Crystal	Symmetry	Case	Functional	Remark	Calculated band gap [eV]	lab value
SnRh₅	Cmmm	-	DFT (PBEsol)	doubtful: it relaxed to a cell whose proportions differ from the given one's by over 8%	0.0	-
Ba₅Sb₂OS	P4/mmm	-	DFT (r2SCAN)	-	0.9	-
hexagonal Pd2Ge	P-62m	-	r2SCAN+SOC	-	0.0	-
Pd₂LaB₂C	I4/mmm	-	DFT (r2SCAN)	-	0.0	band gap 0 eV (LuNi2B2C type, a metal, no gap)
Ga₂ScLa	P4/mmm	uniaxially strained by +1% along [001], zero transverse strain	hybrid DFT (HSE06)	-	0.0	-
HfZnGa2	C2/m	-	hybrid DFT (HSE06)	-	0.0	-
NbWTa₂P₄	P6̄m2	-	PBEsol+DMFT	-	0.0	-
ScTiMn4	F-43m	-3% biaxial strain in the (111) plane	mBEEF	doubtful	0.0	-
Zn3S2Te	I-4m2	+3.6% biaxial strain in the (001) plane	GLLB-SC	-	2.1	-
In₂CdSiN₄	I4̄2m	10 GPa	GW (G0W0 from HSE06)	-	2.1	-
MnPtS₄	P2/m	-	hybrid DFT (HSE06)	not the ground state	0.3	-
WGe₂	I4/mmm	+2% equibiaxial strain in (001)	DFT (r2SCAN)	-	0.0	-